DFT results

Hf2BaO5 [C2/m], barium-site calcium (12-fold site), 1 in 6
functional: r2SCAN+SOC
remark: doubtful: it includes the strain energy of another functional's geometry
substitutional energy: 0.55 eV

Al4In3TiN8 [P3m1]
functional: PET-OMat-S (machine-learned potential)
Hill-averaged shear modulus G_H: 61.81 GPa
polycrystalline Young's modulus (Hill): 162.0 GPa
C11: 223.2 GPa
C12: 95.21 GPa
C13: 92.99 GPa
C33: 280.2 GPa

Bi2STeI2 [Pm], 2D sheet, 2 layers
functional: HISS+SOC
remark: doubtful
electron affinity: 5.99 eV

lead(IV) oxide(100) surface [Pnnm], 12.5 Å film
functional: rev-vdW-DF2
electron affinity: 7.61 eV

Zr2TiGeO8 [C222], V substituting for Ti, 1 in 4
functional: r2SCAN+D3(BJ)
net spin magnetisation per cell: 1 Bohr magnetons
largest local spin magnetic moment μ_spin: 0.814 Bohr magnetons

Sc3YTe8 [C2]
functional: DFT-r2SCAN
cell volume per atom: 28.4 A^3/atom

TiSiNbGe3 [C2]
functional: DFT-HSE06
DOS within ~0.2 eV of E_F: 0.255 states/eV per atom

Ti3WRu4 [R-3m], neutral Ru-on-Ti antisite (site 2 of 2), 32-atom cell
functional: DFT-PBEsol
DOS within ~0.4 eV of E_F: 0.685 states/eV per atom

Ga3InN2Sb2 [Cm]
functional: v2-sregTM
DOS within ~0.2 eV of E_F: 0.132 states/eV per atom

Mg2Ca6N [Fm-3m], neutral nitrogen-site vacancy, 36-atom cell, from the pure elements
functional: PET-OMat-S (machine-learned potential)
E_form: 2.68 eV

NbTi2, slab model of the (001) surface, about 13 Å thick, with Zr for the outermost Ti
functional: MGGAC
vacuum work function: 3.34 eV

Al5As3Sb2 [Imm2]
functional: DFT-HSE06
cell parameter a: 4.156 Å
lattice parameter b: 20.82 Å
lattice parameter c: 5.855 Å
theoretical density: 3.954 g/cc
nearest-neighbor distance averaged over all atoms: 2.499 Å
closest atom–atom distance: 2.464 Å

Ti5Ge3 [Fmmm], neutral germanium-site vacancy (9-fold site), 32-atom cell, Ti-rich
functional: r2SCAN+D3(BJ)-ATM
E_form: 1.26 eV

Ni3Pt4W2 [C2/m]
functional: PET-OMat-S (machine-learned potential)
enthalpy of formation: -0.26 eV per atom

MnSn4Te5 [I4], (110) surface, 6.9 Å film
functional: DFT-HSE06
remark: not the ground state
net spin moment: 0.50 μB per atom

Cs2Br2ClF3 [P3m1]
functional: DFT-r2SCAN
cell volume per atom: 34.8 A^3/atom